Crystal  Symmetry  Case  Theory  Result
SnGe2Si3N8  Pm  -2% uniaxial strain along [010]  DFT-PBE  lattice constant a 7.884 Å; lattice constant b 3.006 Å; lattice constant c 8.011 Å; density 4.552 g/cm³; mean distance to the nearest neighbour 1.787 Å; shortest distance from Sn to its first shell of neighbours 1.972 Å
hafnium molybdenum sulfide HfMoS5  I4mm  cell parameters taken from VMoS5  LAK  density of states within about 0.2 eV of the Fermi level 0.437 states/eV per atom